Relaxed structures from a DFT study of Re on Al's site in Al7BN8 (Cm)

They can include metastable forms and reference structures, such as a clean host or a free molecule. Learned potentials proposed many of the starting structures, and made any amorphous part.

A periodic cell (Al41B6N48Re, charge -2, net moment 2 μB), relaxed in HSE06:
96
Lattice="9.7657 0 0.0055 4.8829 -9.1373 0.0027 -0.0177 0 -10.5579" pbc="T T T"
Al 4.974 -0.034 -10.551
Al 4.909 -9.113 -10.538
Al 5.044 -6.097 -10.527
N 12.889 -6.113 -10.526
N 7.993 -3.096 -10.501
Al 9.863 -3.052 -10.521
Al 4.873 -3.049 -10.546
N 5.534 -7.621 -9.628
N 10.264 -7.597 -9.631
Al 12.217 -7.587 -9.63
Al 7.385 -4.71 -9.552
Al 2.504 -4.608 -9.64
N 10.394 -4.58 -9.628
N 5.467 -4.537 -9.634
N 5.504 -1.551 -9.627
Al 7.383 -1.584 -9.631
Al 2.478 -1.485 -9.645
N 10.36 -1.502 -9.629
Re 7.695 -7.369 -9.474
Al 4.999 -7.598 -7.864
Al 4.97 -4.579 -7.851
Al 9.77 -4.575 -7.866
Al 4.944 -1.51 -7.853
Al 9.81 -7.616 -7.791
N 12.798 -7.483 -7.792
N 3.039 -4.724 -7.788
N 7.923 -1.596 -7.789
N 3.034 -1.469 -7.795
Al 9.834 -1.542 -7.846
N 7.888 -4.248 -7.703
N 7.952 -7.961 -7.525
Al 7.398 -6.085 -7.196
Al 12.273 -9.123 -6.966
N 5.536 -6.087 -6.983
N 10.606 -6.085 -7.006
B 12.225 -6.089 -7.002
Al 2.49 -3.085 -6.983
N 10.418 -3.065 -6.99
N 5.686 -3.019 -6.999
B 7.348 -2.997 -6.983
N 0.811 -0.031 -6.99
N 5.557 -0.01 -6.975
B 2.461 -0.07 -6.924
N 12.748 -6.101 -5.392
N 7.853 -2.997 -5.377
Al 4.885 -6.095 -5.287
N 8.001 -6.082 -5.346
Al 9.868 -6.09 -5.271
Al 9.746 -3.051 -5.28
Al 4.998 -3.038 -5.258
N 2.968 -0.082 -5.332
Al 4.864 -0.015 -5.268
N 12.893 -9.135 -5.23
N 3.12 -3.068 -5.25
Al 0.122 -0.014 -5.249
Al 7.368 -4.593 -4.451
N 5.495 -7.595 -4.37
Al 7.381 -7.583 -4.438
N 10.373 -7.639 -4.365
Al 12.254 -7.642 -4.359
Al 2.493 -4.557 -4.366
N 5.484 -4.588 -4.371
N 10.381 -4.55 -4.366
Al 2.474 -1.599 -4.333
N 10.357 -1.565 -4.335
N 5.489 -1.501 -4.335
Al 7.371 -1.484 -4.333
Al 4.965 -7.623 -2.59
Al 9.83 -7.603 -2.583
N 7.921 -7.501 -2.605
N 7.915 -4.658 -2.634
Al 4.958 -4.553 -2.589
Al 9.83 -4.583 -2.594
Al 4.945 -1.538 -2.561
Al 9.831 -1.518 -2.555
N 12.81 -7.751 -2.517
N 3.042 -4.449 -2.522
N 3.025 -1.688 -2.516
N 7.916 -1.392 -2.485
N 5.695 -6.084 -1.773
B 7.355 -6.05 -1.828
N 5.539 -9.134 -1.721
Al 7.38 -9.125 -1.719
N 10.605 -9.135 -1.735
N 10.451 -6.092 -1.733
Al 12.286 -6.099 -1.699
Al 7.39 -3.08 -1.678
N 10.585 -3.056 -1.724
B 2.46 -3.049 -1.706
N 5.546 -3.049 -1.711
B 7.348 -0.009 -1.709
N 7.914 -5.956 -0.437
N 12.755 -9.134 -0.106
N 2.987 -3.067 -0.129
N 3.159 -0.107 -0.057
Al 9.749 -6.033 -0.018

A periodic cell (Al41B6N48Re, charge -3, net moment 1 μB), relaxed in HSE06 with forces of up to 0.27 eV/Å left:
96
Lattice="9.7657 0 0.0055 4.8829 -9.1373 0.0027 -0.0177 0 -10.5579" pbc="T T T"
Al 4.913 -9.095 -10.526
Al 5.074 -6.105 -10.523
N 12.905 -6.1 -10.521
N 7.993 -3.065 -10.497
Al 4.872 -3.045 -10.538
Al 9.861 -3.045 -10.512
Al 4.988 -0.017 -10.539
N 5.543 -7.622 -9.63
N 10.308 -7.6 -9.627
Al 12.218 -7.571 -9.619
Al 7.395 -4.701 -9.558
Al 2.505 -4.601 -9.638
N 10.404 -4.568 -9.632
N 5.473 -4.533 -9.63
Al 7.381 -1.563 -9.626
Al 2.477 -1.463 -9.629
N 5.503 -1.547 -9.624
N 10.36 -1.493 -9.624
Re 7.838 -7.357 -9.469
Al 5.029 -7.601 -7.875
Al 9.745 -4.607 -7.882
Al 4.933 -1.498 -7.852
Al 9.751 -7.602 -7.794
N 12.814 -7.469 -7.781
N 3.043 -4.721 -7.782
Al 4.975 -4.575 -7.849
N 7.919 -1.58 -7.786
N 3.031 -1.481 -7.791
Al 9.828 -1.547 -7.841
N 7.87 -4.227 -7.698
N 7.933 -7.961 -7.427
Al 7.413 -6.096 -7.202
Al 12.265 -9.101 -6.967
N 5.545 -6.082 -6.985
N 10.618 -6.088 -6.997
B 12.225 -6.092 -7.004
Al 2.478 -3.088 -6.982
N 10.404 -3.079 -6.992
N 5.675 -3.006 -6.994
B 7.338 -2.981 -6.983
N 0.792 -0.039 -6.973
N 5.552 0 -6.977
B 2.432 -0.038 -6.878
N 12.751 -6.096 -5.374
N 7.845 -2.979 -5.378
Al 4.885 -6.09 -5.292
N 7.998 -6.062 -5.332
Al 9.863 -6.086 -5.273
Al 9.738 -3.053 -5.28
Al 4.982 -3.026 -5.258
N 2.95 -0.087 -5.289
Al 4.846 0 -5.276
N 12.88 -9.125 -5.223
N 3.104 -3.064 -5.242
Al 0.107 -0.01 -5.239
Al 7.355 -4.573 -4.459
N 5.489 -7.589 -4.368
Al 7.378 -7.57 -4.431
N 10.364 -7.632 -4.357
Al 12.244 -7.633 -4.351
Al 2.484 -4.555 -4.357
N 5.471 -4.576 -4.374
N 10.375 -4.547 -4.355
Al 2.459 -1.601 -4.312
N 10.342 -1.565 -4.327
N 5.476 -1.49 -4.332
Al 7.358 -1.473 -4.329
N 7.902 -4.619 -2.656
Al 4.958 -7.615 -2.587
Al 9.82 -7.591 -2.573
N 7.915 -7.488 -2.6
Al 9.815 -4.581 -2.579
Al 4.944 -4.541 -2.589
Al 4.937 -1.526 -2.555
N 12.804 -7.743 -2.511
N 3.033 -4.441 -2.516
N 3.017 -1.68 -2.499
Al 9.822 -1.511 -2.545
N 7.908 -1.379 -2.482
N 5.674 -6.071 -1.786
B 7.331 -6 -1.822
N 5.535 -9.126 -1.717
Al 7.377 -9.098 -1.7
N 10.601 -9.127 -1.732
B 12.229 -9.134 -1.698
N 10.442 -6.088 -1.719
Al 12.276 -6.091 -1.68
Al 7.385 -3.067 -1.67
B 2.456 -3.034 -1.692
N 5.539 -3.039 -1.707
N 10.579 -3.046 -1.718
N 7.887 -5.861 -0.471
N 12.757 -9.122 -0.106
N 2.986 -3.052 -0.125
Al 9.696 -6.03 0.003
N 3.171 -0.088 -0.043

A periodic cell (Al41B6N48Re, charge -4, net moment 2 μB), relaxed in HSE06:
96
Lattice="9.7657 0 0.0055 4.8829 -9.1373 0.0027 -0.0177 0 -10.5579" pbc="T T T"
Al 9.932 -9.094 -10.504
Al 5.093 -6.105 -10.504
N 7.989 -3.111 -10.501
Al 9.861 -3.1 -10.515
Al 4.85 -3.036 -10.547
Al 9.737 -6.219 -10.412
N 10.741 -7.676 -9.652
Al 7.361 -1.592 -9.653
Al 2.498 -1.451 -9.651
N 5.007 -7.722 -9.622
Al 12.6 -7.61 -9.648
Al 2.495 -4.612 -9.649
N 10.396 -4.609 -9.628
N 5.451 -4.504 -9.624
N 5.489 -1.556 -9.63
N 10.38 -1.54 -9.635
Al 7.368 -4.708 -9.538
Re 7.628 -7.247 -9.442
Al 9.78 -7.57 -8.014
Al 9.759 -4.595 -7.878
Al 4.935 -1.484 -7.86
Al 9.821 -1.534 -7.858
Al 5.005 -7.585 -7.816
N 3.035 -4.701 -7.788
Al 4.955 -4.561 -7.849
N 7.911 -1.556 -7.804
N 3.025 -1.463 -7.794
N 12.835 -7.424 -7.671
N 7.883 -4.214 -7.693
N 7.886 -7.943 -7.516
Al 7.381 -6.069 -7.203
N 10.399 -9.1 -7.009
Al 12.233 -9.069 -6.981
N 10.598 -6.09 -7.014
B 12.213 -6.117 -7
Al 2.473 -3.078 -6.993
N 10.4 -3.062 -6.993
N 5.673 -2.996 -6.992
B 7.336 -2.982 -6.982
N 0.793 -0.04 -6.974
N 5.522 -6.048 -6.949
B 2.439 -0.043 -6.921
N 7.839 -2.988 -5.382
Al 9.731 -9.123 -5.303
Al 4.857 -6.082 -5.266
N 7.988 -6.074 -5.34
Al 9.858 -6.101 -5.297
N 12.73 -6.082 -5.338
Al 9.733 -3.057 -5.283
Al 4.973 -3.031 -5.258
N 2.955 -0.074 -5.324
N 12.862 -9.133 -5.229
N 3.095 -3.064 -5.248
Al 0.091 -0.015 -5.247
Al 7.354 -4.588 -4.452
N 5.481 -7.596 -4.37
Al 7.371 -7.579 -4.438
N 10.36 -7.635 -4.363
N 5.469 -4.573 -4.357
N 10.35 -4.557 -4.354
Al 2.461 -4.548 -4.35
Al 12.24 -7.636 -4.345
Al 2.466 -1.587 -4.331
N 10.35 -1.569 -4.344
N 5.46 -1.487 -4.349
Al 7.341 -1.485 -4.349
Al 4.956 -7.63 -2.581
Al 9.827 -7.611 -2.573
N 7.92 -7.512 -2.615
N 7.9 -4.659 -2.642
Al 4.929 -4.561 -2.574
Al 9.81 -4.622 -2.559
Al 4.932 -1.536 -2.56
Al 9.823 -1.539 -2.567
N 12.81 -7.749 -2.522
N 3.014 -4.441 -2.523
N 3.015 -1.687 -2.514
N 7.909 -1.437 -2.531
N 5.692 -6.09 -1.781
B 7.34 -6.03 -1.821
N 5.716 -0.019 -1.753
Al 7.404 -9.111 -1.693
N 10.417 -6.12 -1.684
Al 12.253 -6.107 -1.676
N 5.534 -3.053 -1.713
Al 7.38 -3.096 -1.677
N 10.569 -3.068 -1.727
B 2.449 -3.05 -1.7
B 7.34 -0.069 -1.7
N 0.677 -0.017 -1.746
N 7.871 -5.935 -0.445
N 7.896 -0.131 -0.229
N 2.972 -3.043 -0.137
N 12.965 -6.024 -0.018
N 3.211 -0.064 -0.037
Al 9.766 -0.082 -0.03

A periodic cell (Al41B6N48Re, net moment 2 μB), relaxed in HSE06:
96
Lattice="9.7657 0 0.0055 4.8829 -9.1373 0.0027 -0.0177 0 -10.5579" pbc="T T T"
Al 4.867 -3.046 -10.55
Al 4.879 -9.113 -10.541
Al 5.019 -6.087 -10.536
N 12.885 -6.099 -10.52
N 8.005 -3.049 -10.524
Al 9.88 -3.035 -10.528
Al 2.478 -1.476 -9.652
N 5.528 -7.615 -9.606
N 10.265 -7.596 -9.616
Al 12.217 -7.575 -9.628
Al 2.484 -4.597 -9.641
Al 7.375 -4.57 -9.637
N 10.363 -4.588 -9.629
N 5.487 -4.541 -9.634
N 5.495 -1.551 -9.63
Al 7.378 -1.558 -9.633
N 10.368 -1.482 -9.629
Re 7.608 -7.571 -9.469
Al 4.951 -4.573 -7.856
Al 9.817 -4.55 -7.853
Al 4.947 -1.505 -7.853
Al 4.948 -7.593 -7.837
Al 9.863 -7.604 -7.784
N 12.781 -7.48 -7.79
N 3.028 -4.702 -7.793
N 7.904 -4.379 -7.771
N 7.917 -1.638 -7.791
Al 9.834 -1.528 -7.846
N 3.027 -1.398 -7.793
N 7.936 -7.809 -7.552
N 5.535 -6.079 -6.981
N 10.592 -6.067 -6.994
B 12.218 -6.07 -6.983
Al 7.375 -6.038 -6.975
Al 2.492 -3.049 -6.982
N 5.697 -3.034 -7.013
B 7.334 -3.028 -6.996
N 10.419 -3.042 -6.988
N 0.809 -0.003 -6.989
N 5.545 -0.004 -6.975
Al 7.382 -0.002 -6.969
B 2.426 -0.034 -6.914
N 12.738 -6.086 -5.397
N 7.851 -3.027 -5.401
N 2.961 -0.036 -5.36
Al 4.87 -6.083 -5.27
N 8.01 -6.069 -5.25
N 3.126 -3.049 -5.257
Al 5.004 -3.037 -5.259
Al 9.749 -3.041 -5.273
Al 4.865 -0.005 -5.263
N 12.891 -9.13 -5.241
Al 9.885 -6.077 -5.24
Al 0.115 0 -5.239
N 5.487 -7.583 -4.359
Al 7.369 -7.576 -4.383
N 10.369 -7.633 -4.359
Al 12.251 -7.639 -4.362
N 5.483 -4.582 -4.358
Al 7.364 -4.578 -4.375
Al 2.491 -4.534 -4.362
Al 7.371 -1.483 -4.355
N 10.377 -4.533 -4.349
Al 2.477 -1.578 -4.347
N 10.362 -1.551 -4.339
N 5.49 -1.497 -4.348
Al 4.952 -7.616 -2.581
Al 9.832 -7.595 -2.58
N 7.916 -7.483 -2.559
N 7.913 -4.669 -2.553
Al 9.835 -4.572 -2.575
Al 4.948 -4.543 -2.579
Al 4.95 -1.533 -2.575
Al 9.833 -1.506 -2.561
N 12.802 -7.741 -2.515
N 3.032 -4.433 -2.513
N 3.028 -1.666 -2.518
N 7.919 -1.379 -2.506
N 10.614 -9.129 -1.753
N 5.691 -6.079 -1.756
B 7.327 -6.062 -1.78
N 5.536 -9.125 -1.708
Al 7.371 -9.123 -1.745
B 12.229 -9.129 -1.737
N 10.431 -6.088 -1.711
Al 12.271 -6.089 -1.695
B 2.453 -3.041 -1.719
N 5.543 -3.037 -1.708
Al 7.384 -3.04 -1.694
N 10.59 -3.041 -1.724
N 7.857 -6.021 -0.302
N 12.741 -9.119 -0.102
N 2.98 -3.041 -0.118
N 3.2 -0.032 -0.071
Al 9.739 -6.059 -0.006
Al 5.065 -0.027 -0.011

A periodic cell (Al41B6N48Re, charge -2, net moment 4 μB), relaxed in HSE06 with forces of up to 0.12 eV/Å left:
96
Lattice="9.7657 0 0.0055 4.8829 -9.1373 0.0027 -0.0177 0 -10.5579" pbc="T T T"
Al 5.014 -6.084 -10.552
Al 9.714 -6.132 -10.502
N 12.897 -6.071 -10.546
Al 4.874 -3.052 -10.549
N 8.008 -3.076 -10.517
Al 9.882 -3.062 -10.524
Al 5.051 -0.005 -10.536
N 5.319 -7.65 -9.634
N 10.496 -7.633 -9.646
Al 12.354 -7.596 -9.641
Al 2.482 -4.605 -9.644
Al 7.41 -4.639 -9.591
N 10.372 -4.599 -9.63
N 5.492 -4.543 -9.638
N 5.504 -1.564 -9.63
Al 7.38 -1.579 -9.64
Al 2.505 -1.455 -9.638
N 10.384 -1.508 -9.633
Re 7.482 -7.343 -9.468
Al 9.791 -7.61 -7.897
Al 4.971 -4.582 -7.859
Al 9.787 -4.579 -7.863
Al 4.95 -1.508 -7.855
Al 9.836 -1.543 -7.852
Al 4.962 -7.612 -7.832
N 12.807 -7.47 -7.754
N 3.039 -4.719 -7.794
N 7.922 -1.602 -7.797
N 3.037 -1.456 -7.786
N 7.893 -4.281 -7.72
N 7.921 -7.936 -7.528
Al 7.419 -6.088 -7.118
N 10.422 -9.131 -6.993
Al 12.254 -9.116 -6.973
N 5.552 -6.089 -6.989
N 10.592 -6.095 -7.014
B 12.217 -6.104 -7.004
Al 2.493 -3.08 -6.983
N 10.419 -3.064 -6.99
N 5.691 -3.026 -7.005
B 7.347 -3.011 -6.991
N 0.806 -0.035 -6.986
B 2.453 -0.059 -6.921
N 12.745 -6.097 -5.387
N 7.855 -3.007 -5.39
Al 4.883 -6.094 -5.288
N 8.006 -6.082 -5.313
Al 9.878 -6.099 -5.275
Al 9.751 -3.056 -5.277
Al 4.997 -3.039 -5.263
N 2.967 -0.071 -5.329
Al 4.864 -0.005 -5.285
N 3.119 -3.064 -5.247
Al 0.116 -0.019 -5.247
N 8.004 -0.001 -5.239
N 5.491 -7.597 -4.37
Al 7.379 -7.587 -4.417
N 10.375 -7.641 -4.362
Al 12.255 -7.645 -4.358
Al 2.488 -4.554 -4.363
N 5.484 -4.588 -4.373
Al 7.368 -4.589 -4.434
N 10.376 -4.556 -4.357
Al 2.481 -1.591 -4.327
N 10.364 -1.568 -4.337
N 5.486 -1.5 -4.347
Al 7.368 -1.489 -4.348
Al 4.963 -7.629 -2.587
Al 9.836 -7.604 -2.579
N 7.923 -7.493 -2.589
N 7.913 -4.658 -2.621
Al 4.949 -4.554 -2.593
Al 9.829 -4.597 -2.575
Al 4.951 -1.538 -2.567
Al 9.841 -1.522 -2.56
N 12.811 -7.751 -2.517
N 3.034 -4.444 -2.522
N 3.031 -1.673 -2.499
N 7.924 -1.401 -2.508
N 5.691 -6.084 -1.782
B 7.343 -6.045 -1.821
N 5.728 -0.007 -1.752
Al 7.405 -9.107 -1.687
N 10.426 -6.103 -1.702
Al 12.261 -6.098 -1.694
N 5.547 -3.052 -1.715
Al 7.391 -3.071 -1.691
N 10.591 -3.057 -1.726
B 2.461 -3.043 -1.703
N 0.678 -0.002 -1.723
B 7.351 -0.022 -1.718
N 7.876 -5.951 -0.412
N 7.883 -0.04 -0.152
N 2.986 -3.048 -0.122
Al 0.01 -0.02 -0.007
N 3.217 -0.025 -0.006

A periodic cell (Al41B6N48Re, charge +4), relaxed in DD-RSH-CAM:
96
Lattice="9.7657 0 0.0055 4.8829 -9.1373 0.0027 -0.0177 0 -10.5579" pbc="T T T"
Al 5.166 0 -10.554
N 8.037 -9.073 -10.503
Al 9.908 -6.058 -10.517
N 12.939 -6.096 -10.545
N 8.017 -3.042 -10.544
Al 9.897 -3.049 -10.534
N 7.942 -6.08 -10.378
N 5.618 -7.609 -9.617
Re 7.458 -7.574 -9.606
N 10.43 -7.586 -9.641
Al 12.316 -7.585 -9.643
Al 2.522 -4.604 -9.629
N 10.407 -4.568 -9.606
N 5.507 -4.536 -9.641
Al 2.459 -1.553 -9.59
Al 7.365 -1.555 -9.635
N 5.465 -1.543 -9.626
N 10.37 -1.48 -9.621
Al 7.359 -4.398 -9.532
N 8.046 -7.448 -7.963
Al 4.949 -4.584 -7.851
Al 10.039 -7.571 -7.847
N 12.836 -7.538 -7.808
N 3.052 -4.724 -7.785
Al 9.854 -4.54 -7.835
N 7.93 -4.355 -7.757
N 7.894 -1.656 -7.796
Al 9.789 -1.583 -7.849
Al 4.957 -1.515 -7.834
Al 4.949 -7.639 -7.744
N 2.997 -1.425 -7.738
N 10.405 -9.124 -7.001
N 5.56 -6.104 -7
N 10.63 -6.055 -6.993
B 12.238 -6.04 -6.951
N 5.695 -3.047 -7.015
B 7.335 -3.013 -6.977
N 10.427 -3.048 -6.971
N 0.841 -0.081 -6.979
Al 7.373 -0.028 -6.973
Al 7.369 -5.924 -6.948
Al 2.487 -3.129 -6.938
B 2.306 -0.439 -6.771
N 12.74 -6.099 -5.403
N 7.852 -3.033 -5.403
N 2.943 -0.093 -5.433
Al 4.864 -6.093 -5.275
N 8.015 -6.107 -5.279
Al 9.895 -6.095 -5.25
Al 4.999 -3.053 -5.259
Al 9.75 -3.055 -5.26
Al 4.872 -0.028 -5.286
N 7.991 -0.015 -5.255
N 3.124 -3.074 -5.231
Al 0.078 -0.04 -5.214
Al 7.339 -7.62 -4.475
N 10.342 -7.655 -4.373
Al 12.229 -7.66 -4.387
N 5.477 -7.611 -4.385
Al 2.474 -4.555 -4.354
N 5.493 -4.602 -4.376
Al 7.364 -4.584 -4.424
N 5.474 -1.509 -4.36
Al 7.352 -1.497 -4.362
N 10.362 -4.557 -4.346
Al 2.475 -1.627 -4.311
N 10.37 -1.567 -4.328
Al 4.914 -7.656 -2.621
Al 9.84 -7.59 -2.602
N 7.877 -7.452 -2.588
N 7.882 -4.759 -2.563
Al 9.84 -4.595 -2.581
Al 4.924 -4.518 -2.621
Al 4.96 -1.541 -2.586
Al 9.822 -1.529 -2.569
N 12.781 -7.758 -2.531
N 3.021 -4.436 -2.504
N 3.036 -1.641 -2.481
N 7.907 -1.398 -2.513
B 7.214 -6.094 -2.206
Al 7.355 -9.126 -1.779
N 10.581 -9.13 -1.761
N 5.734 -6.099 -1.823
B 7.339 -0.004 -1.777
N 5.539 -9.128 -1.708
N 10.413 -6.098 -1.698
Al 12.266 -6.101 -1.712
B 2.439 -3.059 -1.709
N 5.535 -3.052 -1.715
Al 7.362 -3.058 -1.704
N 10.58 -3.054 -1.723
Al 5.04 -6.004 -0.061
N 2.984 -3.031 -0.101
N 7.863 -0.001 -0.116
Al 4.881 -3.03 -0.008
Al 9.728 -0.071 -0.036

A periodic cell (Al41B6N48Re, charge +3, net moment 1 μB), relaxed in DD-RSH-CAM:
96
Lattice="9.7657 0 0.0055 4.8829 -9.1373 0.0027 -0.0177 0 -10.5579" pbc="T T T"
Al 5.121 -0.007 -10.552
N 8.021 -9.124 -10.526
Al 9.868 -6.057 -10.518
N 12.937 -6.098 -10.546
Al 9.893 -3.051 -10.53
N 8.014 -3.039 -10.541
N 7.969 -6.034 -10.36
N 5.575 -7.62 -9.63
Re 7.477 -7.587 -9.591
N 10.417 -7.594 -9.647
Al 12.304 -7.586 -9.647
Al 2.524 -4.609 -9.634
N 10.414 -4.568 -9.606
N 5.497 -4.538 -9.641
Al 7.365 -1.552 -9.64
Al 2.462 -1.546 -9.607
N 5.468 -1.547 -9.627
N 10.368 -1.487 -9.624
Al 7.36 -4.424 -9.544
N 8.098 -7.389 -7.921
Al 4.953 -4.584 -7.854
Al 9.792 -1.581 -7.854
Al 4.963 -7.634 -7.787
Al 10.003 -7.566 -7.848
N 12.834 -7.526 -7.806
N 3.055 -4.721 -7.787
Al 9.848 -4.544 -7.839
N 7.922 -4.341 -7.751
N 7.897 -1.646 -7.797
Al 4.96 -1.511 -7.837
N 2.998 -1.425 -7.739
N 10.41 -9.122 -7
N 5.557 -6.103 -7
N 10.64 -6.055 -6.993
B 12.239 -6.049 -6.959
Al 7.375 -5.939 -6.956
N 5.694 -3.043 -7.014
B 7.337 -3.016 -6.984
N 10.425 -3.049 -6.972
N 0.843 -0.08 -6.981
Al 7.374 -0.015 -6.977
Al 2.486 -3.128 -6.944
B 2.309 -0.431 -6.778
N 12.743 -6.1 -5.398
N 7.852 -3.029 -5.397
N 2.945 -0.092 -5.431
Al 4.866 -6.096 -5.282
N 8.014 -6.098 -5.27
Al 9.894 -6.093 -5.255
Al 4.999 -3.052 -5.26
Al 9.749 -3.054 -5.261
Al 4.874 -0.026 -5.29
N 7.992 -0.012 -5.254
N 3.122 -3.074 -5.234
Al 0.08 -0.035 -5.221
Al 7.343 -7.615 -4.47
N 10.343 -7.654 -4.371
Al 12.231 -7.658 -4.382
N 5.48 -7.611 -4.384
Al 2.477 -4.557 -4.355
N 5.49 -4.601 -4.376
Al 7.362 -4.582 -4.42
N 5.474 -1.508 -4.36
Al 7.353 -1.495 -4.361
N 10.364 -4.556 -4.347
Al 2.474 -1.626 -4.313
N 10.368 -1.565 -4.33
Al 4.919 -7.657 -2.617
Al 9.841 -7.59 -2.596
N 7.879 -7.454 -2.586
N 7.884 -4.755 -2.561
Al 9.841 -4.597 -2.58
Al 4.926 -4.525 -2.615
Al 4.958 -1.541 -2.584
Al 9.822 -1.528 -2.566
N 12.783 -7.758 -2.53
N 3.023 -4.439 -2.507
N 3.035 -1.647 -2.491
N 7.907 -1.402 -2.513
B 7.219 -6.095 -2.188
Al 7.359 -9.131 -1.762
N 10.58 -9.133 -1.755
N 5.734 -6.099 -1.823
B 7.34 -0.005 -1.76
N 5.539 -9.133 -1.713
N 10.418 -6.098 -1.7
Al 12.266 -6.102 -1.705
B 2.442 -3.061 -1.708
N 5.535 -3.053 -1.717
Al 7.364 -3.06 -1.699
N 10.58 -3.056 -1.724
N 2.985 -3.04 -0.109
N 7.868 -0.002 -0.123
Al 5.053 -6.037 -0.042
Al 4.881 -3.039 -0.006
Al 9.743 -0.046 -0.023

A periodic cell (Al41B6N48Re, charge +1, net moment 1 μB), relaxed in DD-RSH-CAM with forces of up to 0.20 eV/Å left:
96
Lattice="9.7657 0 0.0055 4.8829 -9.1373 0.0027 -0.0177 0 -10.5579" pbc="T T T"
Al 4.993 -6.077 -10.547
N 12.878 -6.106 -10.529
N 8.014 -3.042 -10.539
Al 9.889 -3.043 -10.539
N 5.523 -7.616 -9.63
Re 7.551 -7.617 -9.604
N 10.277 -7.6 -9.637
Al 12.225 -7.585 -9.64
Al 2.486 -4.61 -9.644
N 10.37 -4.59 -9.633
N 5.485 -4.547 -9.636
Al 7.358 -4.497 -9.631
N 5.502 -1.568 -9.631
Al 7.381 -1.563 -9.636
Al 2.469 -1.537 -9.643
N 10.367 -1.491 -9.634
Al 4.949 -4.586 -7.854
Al 9.833 -4.56 -7.855
Al 4.954 -1.52 -7.856
Al 4.943 -7.607 -7.84
Al 9.873 -7.621 -7.814
N 12.788 -7.501 -7.807
N 3.031 -4.71 -7.799
N 7.915 -4.443 -7.798
N 7.916 -1.663 -7.793
Al 9.831 -1.546 -7.849
N 3.026 -1.404 -7.801
N 7.929 -7.777 -7.689
N 5.539 -6.098 -6.991
N 10.589 -6.086 -7.006
B 12.218 -6.08 -6.986
Al 2.493 -3.061 -6.979
N 5.703 -3.051 -7.015
N 10.422 -3.054 -6.993
B 7.329 -3.04 -6.989
B 2.425 -0.055 -6.95
N 0.815 -0.013 -7.008
N 5.543 -0.011 -6.992
Al 7.381 -0.015 -6.977
Al 7.369 -6.054 -6.946
N 12.739 -6.098 -5.405
N 7.857 -3.051 -5.406
N 2.97 -0.023 -5.397
Al 4.871 -6.098 -5.274
N 3.131 -3.057 -5.26
Al 5.008 -3.053 -5.26
Al 9.756 -3.051 -5.278
Al 4.874 -0.014 -5.276
N 8.012 -0.006 -5.256
N 8.016 -6.094 -5.244
Al 9.895 -6.092 -5.246
Al 0.12 -0.01 -5.25
Al 12.253 -7.655 -4.372
N 5.491 -7.597 -4.36
Al 7.369 -7.59 -4.372
N 10.37 -7.646 -4.361
N 5.489 -4.599 -4.362
Al 7.367 -4.6 -4.369
Al 2.49 -4.542 -4.371
N 10.376 -4.546 -4.356
Al 2.486 -1.578 -4.369
N 10.373 -1.557 -4.351
N 5.494 -1.508 -4.363
Al 7.374 -1.494 -4.37
Al 4.955 -7.633 -2.585
Al 9.84 -7.607 -2.585
Al 4.952 -4.553 -2.587
Al 9.842 -4.584 -2.583
Al 4.961 -1.547 -2.591
Al 9.839 -1.517 -2.575
N 12.804 -7.753 -2.522
N 7.914 -7.494 -2.523
N 7.915 -4.698 -2.53
N 3.035 -4.446 -2.52
N 3.04 -1.669 -2.527
N 7.925 -1.393 -2.52
B 7.315 -6.072 -1.776
N 5.729 -0.006 -1.764
B 7.347 -0.002 -1.753
N 5.698 -6.091 -1.748
N 10.431 -6.097 -1.72
Al 12.27 -6.1 -1.706
B 2.454 -3.063 -1.729
N 10.594 -3.052 -1.733
N 5.546 -3.049 -1.716
Al 7.383 -3.043 -1.704
N 0.662 -0.002 -1.709
Al 2.491 -0.024 -1.749
N 7.869 -6.031 -0.206
N 12.739 -9.132 -0.105
N 2.986 -3.062 -0.124
Al 4.882 -9.135 0.004
Al 9.784 -6.059 -0.012
Al 4.886 -3.053 -0.004
N 3.213 -0.075 -0.026
Al 5.105 -0.046 -0.012
